{"compound": "Au3 Bi1", "space_group": "P63/mmc", "method": "r2SCAN", "D(E_F) [per eV per atom]": 0.29}
{"compound": "NbCrRuZn", "space_group": "F-43m", "method": "r2SCAN", "D(E_F) [per eV per atom]": 0.051}
{"compound": "Mg1 Si2 Yb2", "space_group": "P4/mbm", "method": "r2SCAN", "D(E_F) [per eV per atom]": 1.47}
{"compound": "Y3RuAl3", "space_group": "C2/m", "method": "r2SCAN", "D(E_F) [per eV per atom]": 0.63}
{"compound": "Ba1 Pt10 Y1", "space_group": "Pmmm", "method": "r2SCAN", "D(E_F) [per eV per atom]": 0.65}
{"compound": "Au3 Cu1 La3", "space_group": "Imm2", "method": "r2SCAN", "D(E_F) [per eV per atom]": 0.81}
{"compound": "HfZr2Au", "space_group": "P4mm", "method": "r2SCAN", "D(E_F) [per eV per atom]": 0.63}
{"compound": "Au1 La2 P4 Pd3", "space_group": "P-4m2", "method": "r2SCAN", "D(E_F) [per eV per atom]": 0.28}
{"compound": "Cu1 Pd1 Sr1 Zn1", "space_group": "R3m", "method": "r2SCAN", "D(E_F) [per eV per atom]": 0.39}
{"compound": "O8 Sb1 Sr1 V2", "space_group": "C2/m", "method": "r2SCAN+U", "D(E_F) [per eV per atom]": 0.22}
{"compound": "Ca6 Co2 Sn7", "space_group": "C2/m", "method": "r2SCAN", "D(E_F) [per eV per atom]": 0.26}
{"compound": "Co1 Mg2", "space_group": "I4/mcm", "method": "r2SCAN", "D(E_F) [per eV per atom]": 0.40}
{"compound": "Ir1 La1 Pt1", "space_group": "P-6m2", "method": "r2SCAN", "D(E_F) [per eV per atom]": 0.25}
{"compound": "Ga5 La4 Pt2", "space_group": "P2/m", "method": "r2SCAN", "D(E_F) [per eV per atom]": 0.67}
{"compound": "Ga1 Mn1 Zr2", "space_group": "P4/mmm", "method": "r2SCAN", "D(E_F) [per eV per atom]": 0.55}
{"compound": "C6 Mn2 Tb3", "space_group": "P63/m", "method": "r2SCAN", "D(E_F) [per eV per atom]": 0.19}